Crystal	Space group	Functional	Result	expt.
AgCdVO4	Cmcm	r2SCAN	ΔHf -1.7 eV per atom	-
Ba2Mn2SbAsF2	Pmma	HSE06	calculated bandgap energy 1.7 eV	-
K2MoSe4	P2_1/m	r2SCAN, of the electrons alone, at long wavelengths	birefringence Δn 0.246; refractive index 2.292	-
Ac3Ga	Cmcm	PBE	total magnetic moment per atom 0.0 μB per atom	-
Ca(HSeO3)2·H2O	P-1	HSE06	calculated bandgap energy 5.8 eV	-
Li2Si3B2O10	C2	r2SCAN	calculated bandgap energy 7.0 eV	-
La3O2NSe	R3m	r2SCAN	static relative permittivity 24	-
CuS	Cm	r2SCAN	ρ_calc 4.73 g cm⁻³; cohesion energy 3.70 eV per atom; Fermi-level density of states 0.284 per eV per atom	CuS (P63/mmc): density = 4.6 g/cm³ (288 to 298 K), cohesive energy = 668 kJ/mol, or 3.46 eV per atom (heats of formation)